Simulation summary

| crystal | space group | system | method | remark | result |
|---|---|---|---|---|---|
| BaSnTe<sub>2</sub> | R-3m | - | r²SCAN+rVV10 | - | crystallographic density D<sub>x</sub> 5.64 g/cm³; decomposition energy ΔE<sub>d</sub> (compound minus competing phases) 73 meV per atom; cohesive energy per atom 3.80 eV/atom |
| Nb2Co2Sn | P4/mbm | - | DFT (r2SCAN) | - | volume per atom 15.4 Å³ per atom |
| Pd<sub>2</sub>AuAs<sub>6</sub> | Pca2<sub>1</sub> | - | DFT (r2SCAN) | - | ΔH<sub>f</sub> -0.23 eV/atom |
| HoCoGe2 | Cmcm | - | DFT (r2SCAN) | - | incompressibility 117 GPa |
| Li<sub>2</sub>TaAl | P4mm | - | DFT (r2SCAN) | - | crystallographic density D<sub>x</sub> 5.56 g/cm³; cohesive energy per atom 3.66 eV/atom; D(E<sub>F</sub>) 0.232 per eV per atom |
| Pd<sub>3</sub>Au<sub>3</sub>Hg<sub>2</sub>Cd<sub>5</sub> | C2/m | - | DFT (r2SCAN) | - | crystallographic density D<sub>x</sub> 12.93 g/cm³; decomposition energy ΔE<sub>d</sub> (compound minus competing phases) 29 meV per atom; cohesive energy per atom 2.48 eV/atom; D(E<sub>F</sub>) 0.31 per eV per atom |
| Ba8Ni3Ta4O24 | R-3m | (0001) surface, no spin | r²SCAN+U | - | γ<sub>surf</sub> 0.74 J m⁻² |
| CuSe | F-43m | (111) surface | DFT (r2SCAN) | - | γ<sub>surf</sub> 0.40 J m⁻² |
| Sr<sub>2</sub>AlAsO<sub>6</sub> | Fm-3m | neutral O vacancy | DFT (r2SCAN) | - | vacancy-induced change in total magnetic moment 0.00 μB |
| Ba4Be4Ge19 | I-43m | P on Ge's site | a hydrogen-like model (on r²SCAN's band mass) | a hydrogen-like estimate | P donor level below the conduction band minimum 0.01 eV; deepest defect level measured from the nearest band edge 0.01 eV |
| Ag<sub>2</sub>Hg<sub>2</sub>PdF<sub>18</sub> | P-3 | - | DFT (r2SCAN) | - | net magnetic moment μ 0.00 μ_B/atom |
| CsNb<sub>18</sub>C<sub>9</sub>O<sub>6</sub> | P-31m | - | DFT (r2SCAN) | - | computed energy gap 0.00 eV |
| Zr<sub>6</sub>Pb<sub>3</sub>C<sub>4</sub> | R3m | - | DFT (r2SCAN) | - | incompressibility 109 GPa |
| Ba<sub>6</sub>RuPo<sub>2</sub> | Fm-3m | - | r²SCAN+rVV10 | - | crystallographic density D<sub>x</sub> 6.12 g/cm³; decomposition energy ΔE<sub>d</sub> (compound minus competing phases) 201 meV per atom; cohesive energy per atom 3.40 eV/atom; D(E<sub>F</sub>) 0.79 per eV per atom |
| Fe35Ga2Al7Si26 | R-3 | - | DFT (r2SCAN) | - | ΔH<sub>f</sub> -0.27 eV/atom |
| Pt<sub>2</sub>CuSi | Pnma | (011) face | DFT (r2SCAN) | - | WF 5.10 eV |
| TaNb<sub>2</sub>Re<sub>3</sub> | P-3m1 | (01-12) face | DFT (r2SCAN) | - | γ<sub>surf</sub> 3.25 J m⁻² |
| Sb32O47Te | P1 | - | r²SCANh | - | crystallographic density D<sub>x</sub> 5.43 g/cm³ |
| PaO(BO<sub>3</sub>) | Pmma | - | hybrid DFT (HSE06) | - | computed energy gap 4.84 eV |
| BaSc31S32 | Pm | - | DFT (r2SCAN) | - | crystallographic density D<sub>x</sub> 3.48 g/cm³; decomposition energy ΔE<sub>d</sub> (compound minus competing phases) 137 meV per atom; cohesive energy per atom 5.46 eV/atom; D(E<sub>F</sub>) 0.47 per eV per atom |
| Sc2Zr5GeSe14 | P-1 | - | DFT (r2SCAN) | - | ΔH<sub>f</sub> -1.52 eV/atom |
| tetragonal LaNdWO6 | I41cd | - | DFT (r2SCAN) | - | volume per atom 14.7 Å³ per atom |
| NaAlSe<sub>2</sub> | I4/mcm | - | r²SCAN+rVV10 | - | Wulff-shape surface energy Σγ_hkl A<sub>hkl</sub>/ΣA_hkl 0.38 J m⁻²; relative area of the most exposed facet family in the Wulff construction 36 %; degree of flatness of the equilibrium particle shape 1; degree of elongation of the equilibrium particle shape 2.74; equilibrium crystal shape (ECS) sphericity Ψ 0.85; energy of formation of a 5 nm nanocrystal -1.125 eV/atom |
| AlTi<sub>4</sub>N<sub>4</sub> | P6<sub>3</sub>/mmc | (0001) face | DFT (r2SCAN) | - | γ<sub>surf</sub> 2.47 J m⁻² |